Calculated properties

TiTa2Nb3N6 in P3m1, Cl substituting for N (site 5 of 6), 16.7% Cl; LDA; electronic density of states near the Fermi level (within about 0.4 eV) 0.368 states/eV per atom
Hf-Au compound Hf2Au in I4/mmm, (001) surface plane, 11.7 Å film; PET-OMat-S (machine-learned potential); E_surf 2.34 J m-2